Calculations on Co2Si3 (P-4c2) with LDA yield an atomic volume of 12 Å³/atom.